Task: estimate the DFT-LDA result for a neutral Ge vacancy (site 5 of 12) in SnGe12Si3 (P3m1) (64-atom cell, from the pure elements) (remark: doubtful: it includes the strain energy of another functional's geometry).
Answer: ΔE$_{f}$ 2.64 eV

Q: What does DFT (PBEsol) give for CuPd$_{2}$La$_{2}$ (Immm)?
A: The formation energy from the elements is -0.58 eV/atom.

Q: What does WC give for the (100) surface plane of Lu$_{2}$Te$_{3}$ (lutetium(III) telluride) (Fddd) (8.4 Å film)?
A: The VBM depth below vacuum is 4.85 eV.

Task: estimate the DFT-LDA result for a (110)-oriented slab of Pt$_{5}$Rh$_{4}$ (about 12 Å thick ({100} on the underlying cubic axes), with Pd for the outermost Pt).
Answer: density of states within about 0.2 eV of the Fermi energy 1.970 states/eV per atom

Q: What does DFT (PBEsol) give for In$_{2}$AlGa$_{3}$Zn$_{2}$ (C2/m)?
A: The length of lattice vector a is 6.010 angstrom, the cell length b is 16.43 angstrom, the c lattice constant is 4.249 angstrom, the ρ$_{calc}$ is 6.665 g/cm^3, the mean nearest-neighbor separation is 2.916 angstrom and the mean Al–neighbor distance (12 nearest neighbors) is 3.005 angstrom.

Task: estimate the HSE06 hybrid DFT result for the neutral point defect V$_\text{Te}$ (next to 4 Zn) in Zn$_{3}$MgSeTe$_{3}$ (Pmm2) (32-atom cell, from the pure elements).
Answer: ΔE$_{f}$ 3.40 eV

Task: estimate the r2SCAN+rVV10 result for a sheet of SnZnS2 (P63mc) (1 layer).
Answer: mean nearest-neighbor separation 2.413 angstrom, thickness excluding van der Waals radii 4.558 angstrom and length of lattice vector a 3.809 angstrom

Q: What does HISS+SOC give for the point defect Ga$_\text{Si}$ in Al$_{6}$FeSi$_{2}$ (P-62m) (1 in 6)?
A: The density of states within about 0.4 eV of the Fermi energy is 0.247 states/eV per atom.

Q: What does DFT (PBEsol) give for Ga$_{3}$In$_{2}$As$_{3}$Sb$_{2}$ (Cm)?
A: The elastic-constant Debye temperature T$_{D}$ is 257.6 K.

Task: estimate the r2SCAN meta-GGA result for Li$_{2}$KSb (Pmmn).
Answer: average electron effective mass 0.30 m_e

Q: What does DFT (PBEsol) give for the point defect In$_\text{Co}$ in AlCo$_{2}$Si$_{2}$ (P-3m1) (1 in 12)?
A: The density of states within about 0.4 eV of the Fermi energy is 0.260 states/eV per atom.

Q: What does DFT (PBEsol) give for Pt$_{2}$NbHfGe$_{2}$ (Pmn2$_{1}$)?
A: The density of states within about 0.4 eV of the Fermi energy is 0.476 states/eV per atom and the E$_{mix}$ (ref. HfPtGe and NbPtGe, both Pnma) is 1.955 meV/atom.